Computed values

Calculations on a neutral N interstitial in ZrPtNi4 (F-43m) (24-atom cell, from the pure elements) with PBEsol yield a formation energy E_f of 1.30 eV.
With N12, we obtain for P substituting for S (P_S) in Cu2GeSSe2 (Cm, No. 8) (1 in every 6 substituted) a substitutional energy of 0.35 eV.
Calculations on a (10-11) slab of Co2PtNi2 (around 9 Å in thickness, indices relative to the ordered structure's axes) with PBEsol yield a mean density of states in a window of roughly ±0.2 eV centred on EF of 1.299 states/eV per atom, a spin polarisation in the vicinity of the Fermi level of -71.90 % and a largest on-site spin moment of 1.971 Bohr magnetons.
Calculations on LuSc5IrO12 (P1, No. 1) with PBEsol yield a magnetic moment per atom of 0.16 μ_B/atom.